Task: estimate the ωB97M-V/SMD//B3LYP-D4 result for the aqueous reaction Si(OH)2(CH3)(OSi(OH)3) + H3PO4 → Si(OH)2(CH3)(OP(O)(OH)2) + Si(OH)4 (undissociated species, c = 1 mol/L, pure H2O as implicit solvent only) (remark: checked against only a few measurements).
Answer: ΔG_rxn at 25 °C 4.6 kJ mol⁻¹ and electronic reaction energy 4.4 kJ mol⁻¹

Q: What does PBE0-D3(BJ)/SMD//B3LYP-D4 give for the aq. reaction producing AsH3 + InCl3(H2O) from HCl + InCl2(AsH2)(H2O) (undissociated species, c = 1 mol/L, pure H2O as implicit solvent only) (remark: checked against only a few measurements)?
A: The ΔG_rxn at 25 °C is -23.3 kJ mol⁻¹.